Calculated properties

Q: What does DD-RSH-CAM with spin-orbit coupling give for NaLaTi2O6 (sodium lanthanum titanate) (space group C2/m)?
A: The theoretical DD-RSH-CAM minimum direct gap minus fundamental gap is 0.04 eV.

Q: What does DD-RSH-CAM with spin-orbit coupling give for chalcopyrite silver aluminum telluride?
A: The theoretical DD-RSH-CAM minimum direct gap minus fundamental gap is 0.00 eV.

Task: estimate the DD-RSH-CAM with spin-orbit coupling result for MgHg3S4 (space group P-43m).
Answer: theoretical DD-RSH-CAM minimum direct gap minus fundamental gap 0.00 eV

Task: estimate the DD-RSH-CAM with spin-orbit coupling result for Ag3InF6 (space group P-31c).
Answer: theoretical DD-RSH-CAM minimum direct gap minus fundamental gap 0.01 eV